Within optB88-vdW//rev-vdW-DF2, the reaction Rh(acac)3* + H* → Rh(acac)2* + Hacac* on Al/Rh-terminated RhAl(110) (Hacac: acetylacetone (enol), acac: acetylacetonate) (remark: the same calculation in rev-vdW-DF2 missed its lab check; a lower path, on which other bonds change too, may exist; only an estimate, as no saddle converged) is found to have an E_TS − E_IS, with the reactants adsorbed separately as the initial state of 0.70 eV. Al(CH3)2* + MoO2Cl2* → Al(CH3)2Cl* + MoO2Cl* on Mo(110) was studied in optB88-vdW//rev-vdW-DF2 (remark: the same calculation in rev-vdW-DF2 missed its lab check; only an estimate, as no saddle converged), where its E_TS − E_IS, with the reactants adsorbed separately as the initial state equals 0.31 eV.